Task: estimate the LDA result for the (001) surface of Cr6Rh5Pt [Immm] (5.6 Å film) (remark: doubtful).
Answer: calculated band gap 0.00 eV

Q: What does PBEsol+DMFT give for Cr₂Rh₃Pt₄(100) [C2/m, No. 12] (8.1 Å film) (remark: not the ground state)?
A: The calculated band gap is 0.00 eV.

Q: What does HSE06 give for CaSiN₂(110) [I4̄2d, No. 122] (9.2 Å film)?
A: The calculated band gap is 3.80 eV.
Experiment gives bulk CaSiN2 (orthorhombic, Pbca) an optical gap of 4.16 eV (powder, diffuse reflection spectrum).

Q: What does HSE06 give for ordered Mg₀.₂₅Cd₀.₇₅S₀.₅Te₀.₅(010) [Cm, No. 8] (10.9 Å film)?
A: The calculated band gap is 2.53 eV.

Task: estimate the HSEsol result for La₃YRu₄Pb₄Si₄ [Cm, No. 8].
Answer: calculated band gap 0.00 eV

Q: What does r2SCAN give for the (001) surface of ZrInSn [Cmcm] (8.3 Å film)?
A: The calculated band gap is 0.00 eV.

Q: What does HSE06 give for ordered BaPd₃Ga₀.₅Al₀.₅(112̄0) [R3̄, No. 148] (6.6 Å film)?
A: The calculated band gap is 0.00 eV.

Q: What does HSE06 give for a (110)-oriented slab of La₈PtAu₂ (about 10 Å thick (on the ordered crystal's own axes))?
A: The calculated band gap is 0.00 eV.

Task: estimate the HSE06 result for MgHfZrPd(110) [P4mm, No. 99] (6.9 Å film).
Answer: calculated band gap 0.00 eV

Q: What does HSE06 give for Cs₂WO₂F₄(010) [C2/m, No. 12] (6.1 Å film)?
A: The calculated band gap is 4.45 eV.

Task: estimate the optB88-vdW result for BaCaAg2SeTeF2 [Imm2].
Answer: calculated band gap 1.03 eV

Q: What does HSE06 give for Ru₂Al₃ [I4/mmm, No. 139]?
A: The calculated band gap is 0.00 eV.

Q: What does r2SCAN+rVV10 give for the (100) surface of CaCo2SiP [I4mm] (3.8 Å film)?
A: The calculated band gap is 0.00 eV.

Task: estimate the optPBE-vdW result for a (010)-oriented slab of Sc₂Ni₂Zn (about 8 Å thick (on the ordered crystal's own axes)).
Answer: calculated band gap 0.00 eV

Task: estimate the PBEsol result for the (10-10) surface of Mg2Ag3In [P-3m1] (16.2 Å film).
Answer: calculated band gap 0.00 eV

Task: estimate the HSE06 result for NbW₄(110) [C2/m, No. 12] (12.7 Å film).
Answer: calculated band gap 0.00 eV